Simulation summary

Si<sub>3</sub>H<sub>8</sub>* + Cl* → SiH<sub>3</sub>SiH<sub>2</sub>SiH<sub>2</sub>* + HCl* on Si-terminated NbSi<sub>2</sub>(10-12) by optB88-vdW//rev-vdW-DF2 (remark: the same calculation in rev-vdW-DF2 missed its lab check; a lower path, on which other bonds change too, may exist) → activation barrier from the separately adsorbed reactants 1.73 eV
vacancy–substitutional complex V_Se–Ti_W in a freestanding 2H-WSe<sub>2</sub> sheet by dielectric-dependent range-separated hybrid r2SCAN → most stable charge with Fermi level in mid gap -1 e, highest stable charge 1 e, lowest stable charge -2 e
Si<sub>52</sub>N<sub>56</sub>H<sub>16</sub> model of Si-rich a-SiN:H with 13% hydrogen content, reaction Si-N + HF → Si-F + H-N of one molecule with one Si-N bond, at one 1.79 Å bond picked for a low product, with the attacked Si bonded to 3 N and 1 Si, and the leaving N to 3 Si at angles of 111° and 128° to the bond by PBE0-D3(BJ) on r2SCAN+rVV10 geometries (remark: not checked against measurements; the glass is a bond-switching model) → energy of the molecule beside the bond before it reacts (relative to the free gas and the empty glass) -0.19 eV
am-InGaZnO<sub>4</sub>, O atom (bonded to 1 In, 1 Ga and 1 Zn; to 1 In, 1 Ga and 2 Zn without the defect; 2.69 Å from the defect) at an O vacancy holding one H (charge -1; as H on metal; the missing O was bonded to 1 In, 1 Ga and 1 Zn; nearest metals Zn at 2.0 Å, In at 2.1 Å, Ga at 2.2 Å, Ga at 2.6 Å and Ga at 2.9 Å) by LAK on r2SCAN geometries (remark: such values missed their lab check; a learned potential made the glass; it may ionize in a larger cell; metals trap two of the electrons, and in HSE06 such forms are almost never as stable as charge +1; the sign means little, as η is near 1) → quadrupole coupling C_Q of ¹⁷O 3.10 MHz
monoclinic hafnium oxide, complex of an O-site vacancy and a substitutional Ti impurity at the Hf site, charge +1, spin 1/2, on the O site with 3 Hf at a mean 2.08 Å, about C1 symmetry, nucleus: O with 1 Ti at 2.02 Å and 3 Hf at 2.14 to 2.23 Å, 2.02 Å from the atom with the most spin by PBEsol on HSE06 geometries → isotropic ¹⁷O hyperfine coupling a -1.57 MHz, axial ¹⁷O hyperfine coupling b (A∥ = a + 2b) -2.90 MHz, quadrupole coupling eQVzz/h of ¹⁷O -0.84 MHz, net spin on the atom (in its Voronoi cell) 0.016 electrons
gas-phase reaction of MoCl<sub>4</sub> with N<sub>2</sub>H<sub>4</sub> giving the oxidative-addition product Mo(NH<sub>2</sub>)<sub>2</sub>Cl<sub>4</sub> by ωB97X-D3(BJ) (remark: the path may end in a higher isomer of the product) → N-N distance (broken bond, in the product) 3.88 Å, N-N Mayer bond order (broken bond, in the product) 0.09, Mo-N distance (new bond in the product) 1.94 Å, Mo-N Mayer bond order (new bond in the product) 1.33, Hirshfeld charge on the Mo in the product 0.75 e
zinc oxide, complex of a Zn-site vacancy and a substitutional Mg impurity at the Zn site, charge +1, spin 3/2, about Cs symmetry, nucleus: Mg with 4 O at 1.92 to 1.98 Å, part of the defect, 4.74 Å from the atom with the most spin by r2SCAN on HSE06 geometries (remark: the isotropic part lacks core polarization) → isotropic ²⁵Mg hyperfine coupling a 0.49 MHz, axial ²⁵Mg hyperfine coupling b (A∥ = a + 2b) -0.04 MHz
pristine TiN(100), reaction RuO4 → RuO3* + O* at a full inhibitor layer of ethanethiol (bound by EtSH → C2H5S* + ½ H2; 5.0 per nm²), less one molecule per cell,, 1.78 nm² cell, gas at 10 Pa by transition-state theory on optB88-vdW//r2SCAN+rVV10 (remark: not checked against measurements; its electronic state is in doubt; other bonds change too; the inhibitors move aside, over an unknown barrier; with estimated vibrations) → Arrhenius activation energy of the reaction from the adsorbed state (250 °C) 1.15 eV, log10 of the rate constant of the reaction from the adsorbed state in s⁻¹ (250 °C) 2.1, log10 of the reverse rate constant in s⁻¹ (250 °C) 10.1, log10 of the forward rate per site in s⁻¹, ignoring the reverse reaction (250 °C) 2.1
indium zinc oxide (amorphous, 1 In per 5 Zn), 60 Zn atoms, defect-free, quenched sample 1 by r2SCAN with semicore states (remark: such values missed their lab check; a learned potential made the glass) → mean size of the quadrupole coupling C_Q of ⁶⁷Zn (over all) 20.9 MHz, mean size of the quadrupole coupling C_Q of ⁶⁷Zn (over the 53 bonded to 4 O) 21.3 MHz, mean size of the quadrupole coupling C_Q of ⁶⁷Zn (over the 7 bonded to 5 O) 17.9 MHz
cubic rhodium [Fm-3m], Rh-site Ru impurity at the edge dislocation (b = 1/2⟨110⟩), Burgers vector 1/2⟨110⟩, line along ⟨112⟩, glide plane (111), one defect per 9.3 Å of line by r2SCAN on PBEsol geometries (remark: this method missed its lab check in other metals; only the best place tried, as it's hardly bound or is repelled) → binding energy to the dislocation (positive if they attract) 0.02 eV
amorphous mixed oxide of indium, gallium and zinc in the atomic proportions 1:2:1, In atom (neighbours O at 2.04, 2.07, 2.12, 2.15 and 2.18 Å; nearest metal In at 3.14 Å; 2.37 Å from the defect) at an O vacancy (charge +2; the missing O was bonded to 2 In and 1 Ga; nearest metals In at 2.4 Å, Ga at 2.6 Å, Ga at 2.8 Å, In at 3.0 Å and Ga at 3.2 Å) by HSE06 ΔSCF on r2SCAN geometries (remark: not checked against measurements; a learned potential made the glass; without the cell's charged background, about 0.2 eV higher per unit of positive charge) → core-level In 3d binding-energy shift (relative to its element's mean in the defect-free film) 0.02 eV
fcc Cu(111) / ≈10 Å melt-quenched a-Ta<sub>2</sub>N / fcc Cu(111), the lowest in energy of 3 small samples, listed from the bottom up, close-packed rows parallel, the two leads twinned by LAK + Landauer transport (remark: the same calculation in r2SCAN missed its lab check on sharp joins of pure metals; a learned potential made the glass) → specific resistance 2.91 fΩ m², mean electron reflection probability 76.4 %, Landauer conductance per area 0.2630 ×10¹⁵ S/m²
missing oxygen atom in amorphous In-Ga-Zn oxide with In, Ga and Zn in the atomic ratio 2:1:1, 171-atom sample no. 5, Fermi level at the conduction band minimum, against ½O2 by hybrid DFT (HSE06) (remark: a learned potential made the glass; not checked against measurements; corrected for the glass's own relaxation) → formation energy at the most stable site (charge +2) 2.10 eV
iridium zinc boride Ir2ZnB2 [I4/mmm], r2SCAN-relaxed structure by HSE06 + Boltzmann transport with a constant relaxation time (remark: the same calculation in r2SCAN missed its lab check on Hall coefficients for a constant mean free path; so anisotropic that a polycrystal's value can lie far from the mean) → ordinary weak-field Hall coefficient at 295 K (negative if electron-like) (field along a) 51.3 ×10⁻¹⁰ m³/C, ordinary weak-field Hall coefficient at 295 K (negative if electron-like) (field along c) -2.21 ×10⁻¹⁰ m³/C, ordinary weak-field Hall coefficient at 295 K (negative if electron-like) (averaged over directions) 33.5 ×10⁻¹⁰ m³/C
bare W(110) surface, (cyclopentadienyl)tris(dimethylamido)hafnium adsorbed on a full inhibitor layer of aniline (bound by aniline → C6H6N* + ½ H2; 2.0 per nm²), less one molecule per cell,, 1.48 nm² cell by transition-state theory on r2SCAN+rVV10 (remark: not checked against measurements; with estimated vibrations) → Arrhenius activation energy of molecular desorption (250 °C) 2.32 eV, log10 of the prefactor of molecular desorption in s⁻¹ (250 °C) 24.0, log10 of the rate constant of molecular desorption in s⁻¹ (150 °C) -3.7, log10 of the rate constant of molecular desorption in s⁻¹ (250 °C) 1.6, log10 of the rate constant of molecular desorption in s⁻¹ (350 °C) 5.2
gaseous Si(nPr)Cl, name: chloro(propyl)silicon by ωB97M-V without VV10//ωB97X-D3(BJ) (remark: not checked against measurements) → mean static electronic polarizability 12.3 Å³